Q: What does HSE06+SOC give for the junction between MgSe and Cd0.75Mg0.25S0.5625Se0.4375 grown on MgS0.5625Te0.4375(001)?
A: The CBM of Cd0.75Mg0.25S0.5625Se0.4375 relative to MgSe is -0.968 eV, the VBM of MgSe relative to Cd0.75Mg0.25S0.5625Se0.4375 is -0.360 eV, the calculated Eg(MgSe) is 3.466 eV and the calculated Eg(Cd0.75Mg0.25S0.5625Se0.4375) is 2.138 eV.

Q: What does HSE06+SOC give for Al0.3125Ga0.6875Sb/InAs0.5625Sb0.4375 on AlSb(001) (remark: a layer has next to no gap)?
A: The CBM of InAs0.5625Sb0.4375 relative to Al0.3125Ga0.6875Sb is -0.914 eV, the VBM of Al0.3125Ga0.6875Sb relative to InAs0.5625Sb0.4375 is 0.073 eV, the calculated Eg(Al0.3125Ga0.6875Sb) is 0.880 eV and the calculated Eg(InAs0.5625Sb0.4375) is 0.038 eV.

Q: What does HSE06+SOC give for the junction between ZnS0.375Se0.1875Te0.4375 and Zn0.8125Cd0.1875S0.75Te0.25 grown on GaAs(001)?
A: The CBM of Zn0.8125Cd0.1875S0.75Te0.25 relative to ZnS0.375Se0.1875Te0.4375 is -0.405 eV, the VBM of ZnS0.375Se0.1875Te0.4375 relative to Zn0.8125Cd0.1875S0.75Te0.25 is 0.340 eV, the calculated Eg(ZnS0.375Se0.1875Te0.4375) is 2.089 eV and the calculated Eg(Zn0.8125Cd0.1875S0.75Te0.25) is 2.023 eV.

Task: estimate the HSE06+SOC result for the junction between AlAsSb (Sb fraction 0.5625) and InGaAs (In fraction 0.5625) grown on InP(001).
Answer: CBM of In0.5625Ga0.4375As relative to AlAs0.4375Sb0.5625 -0.908 eV, VBM of AlAs0.4375Sb0.5625 relative to In0.5625Ga0.4375As 0.029 eV, calculated Eg(AlAs0.4375Sb0.5625) 1.480 eV and calculated Eg(In0.5625Ga0.4375As) 0.601 eV

Task: estimate the HSE06+SOC result for the junction between In0.125Al0.875As0.6875Sb0.3125 and Al0.1875Ga0.8125As0.5625Sb0.4375 grown on InP(001).
Answer: CBM of Al0.1875Ga0.8125As0.5625Sb0.4375 relative to In0.125Al0.875As0.6875Sb0.3125 -0.252 eV, VBM of In0.125Al0.875As0.6875Sb0.3125 relative to Al0.1875Ga0.8125As0.5625Sb0.4375 -0.397 eV, calculated Eg(In0.125Al0.875As0.6875Sb0.3125) 1.584 eV and calculated Eg(Al0.1875Ga0.8125As0.5625Sb0.4375) 0.935 eV

Task: estimate the HSE06+SOC result for the junction between GaAs and In0.25Al0.125Ga0.625As0.5P0.5 grown on GaAs(001).
Answer: CBM of In0.25Al0.125Ga0.625As0.5P0.5 relative to GaAs 0.181 eV, VBM of GaAs relative to In0.25Al0.125Ga0.625As0.5P0.5 0.239 eV, calculated Eg(GaAs) 1.304 eV and calculated Eg(In0.25Al0.125Ga0.625As0.5P0.5) 1.724 eV

Task: estimate the HSE06+SOC result for the junction between AlAsP (P fraction 0.25) and In0.25Ga0.75As0.3125P0.6875 grown on GaAs0.5P0.5(001).
Answer: CBM of In0.25Ga0.75As0.3125P0.6875 relative to AlAs0.75P0.25 0.340 eV, VBM of AlAs0.75P0.25 relative to In0.25Ga0.75As0.3125P0.6875 -0.386 eV, calculated Eg(AlAs0.75P0.25) 1.883 eV and calculated Eg(In0.25Ga0.75As0.3125P0.6875) 1.837 eV

Q: What does HSE06+SOC give for the junction between In0.125Al0.875As0.4375Sb0.5625 and GaSb grown on AlSb(001)?
A: The CBM of GaSb relative to In0.125Al0.875As0.4375Sb0.5625 is -0.295 eV, the VBM of In0.125Al0.875As0.4375Sb0.5625 relative to GaSb is -0.509 eV, the calculated Eg(In0.125Al0.875As0.4375Sb0.5625) is 1.270 eV and the calculated Eg(GaSb) is 0.466 eV.